With hybrid DFT (HSE06), we obtain for Ta4Ga3Al (Pmm2) (+0.5% uniaxial strain along [001]) a volume of 16.3 Å³ per atom.
Calculations on Ca2MgO3 (Immm) with DFT (PBEsol) yield a volume of 12.2 Å³ per atom.
Calculations on Ni5AgCu4Al2 (Cm) with DFT (r2SCAN) yield a volume of 11.7 Å³ per atom.
Calculations on TaMo6 (Fmmm) with PET-OMAD-S (machine-learned potential) yield a volume of 15.6 Å³ per atom.
With DFT (PBEsol), we obtain for Au3PSe4 (Pmn21) a volume of 23.3 Å³ per atom.
Calculations on MgPtNiIn (F-43m) (at 4 GPa) with TM yield a volume of 15.0 Å³ per atom.
With DFT (PBEsol), we obtain for La3TiSb5 (P63/mcm) (-1% uniaxial strain along [11-20]) a volume of 26.5 Å³ per atom.
With DFT (r2SCAN), we obtain for HgCuO (P21/m) a volume of 17.2 Å³ per atom.
Calculations on TiMnCoGa (F-43m) (biaxially strained by -2.4% in the (001) plane) with DFT (PBEsol) yield a volume of 11.8 Å³ per atom.
Calculations on TiW2Mo4Al (R3m) (+1% uniaxial strain along [0001]) with EAM (force field) yield a volume of 16.3 Å³ per atom.
With hybrid DFT (HSE06), we obtain for ordered GaAs0.4Sb0.6 (I-4m2) (uniaxial [110] strain of +0.8%) a volume of 26.5 Å³ per atom.
With DFT (PBEsol), we obtain for CsTiI3 (P63/mmc) (+2% biaxial strain in the (10-10) plane) a volume of 37.5 Å³ per atom.